Simulation summary

Crystal, Space group, Case, Theory, Remark, DOS within ~0.2 eV of E_F [states/eV per atom]
yttrium rhenium silicide YRe4Si2, P4_2/mnm, "(001) face, 8.2 Å slab", PBEsol, -, 0.653
Ba-Au compound Ba3Au, Cmcm, "(110) face, 4.2 Å slab", PBEsol, doubtful, 1.287
scandium bismuth oxide Sc2BiO, P4/nmm, -, LDA, -, 0.465
Ni-Cu compound NiCu8, I4/mmm, "(001) face, 7.1 Å slab", AM05, doubtful, 0.365
InGa4Bi, P6/mmm, "(11-20) surface, 4.7 Å film", vdW-DF3-opt2, doubtful, 0.419
Ti-Rh-Cu compound TiRhCu2, I4/mmm, "(100) face, 7.1 Å slab", r2SCAN, -, 0.609
Mg3IrGa3Ge2, P-62m, -, r2SCAN, -, 0.364
Ca-Pt-Al compound CaPtAl2, -, "(11-20) slab, approximately 9 Å thick, indexed in the ordered unit cell, with In on the outermost Al sites", TASK, -, 0.438